DFT results

crystal & system & functional & remark & result \\
\hline
non-crystalline SiOCN with 11 atom % H (represented by Si40O40N18C10H14) & one HF molecule, at one cell's lowest site, centred 2.18 Å from the nearest atom of the undisturbed glass, closest contact H to O 1.50 Å & r2SCAN+rVV10 & not checked against measurements; the glass is a bond-switching model; for the intact gas, which may also react with the glass & solution energy (from the free gas, negative if bound) -0.78 eV; zero-point correction to the solution energy 0.07 eV \\
non-crystalline Si4O5N2 & one HF molecule, at one cell's lowest site, centred 2.69 Å from the nearest atom of the undisturbed glass, closest contact H to N 1.73 Å & rev-vdW-DF2 on r2SCAN+rVV10 geometries & not checked against measurements; a learned potential made the glass; for the intact gas, which may also react with the glass & solution energy (from the free gas, negative if bound) -0.51 eV \\